Computed values

compound & space group & system & theory & remark & aluminum-27 A-tensor principal value closest to zero [MHz] & ²⁷Al principal hyperfine constant Aii (middle in magnitude) [MHz] & largest-magnitude principal component of A(²⁷Al) [MHz] \\
\hline
wurtzite AlN & P63mc & Ca on Al's site next to Ca on Al's site, charge -1, spin 1/2, about Cs symmetry, nucleus: Al with 4 N at 1.84 to 1.89 Å, 1.84 Å from the atom with the most spin, mean of 2 alike & HSE06 & the isotropic part lacks core polarization & -27.0 & -29.5 & -30.3 \\
α-aluminum oxide & R-3c, no. 167 & substitutional C impurity at the O site paired with a substitutional Zr impurity at the Al site, charge 0, spin 1/2, about C1 symmetry, nucleus: Al with 6 O at 1.85 to 1.98 Å, 4.56 Å from the atom with the most spin & HSE06 & the isotropic part lacks core polarization & 5.92 & 5.95 & 8.42 \\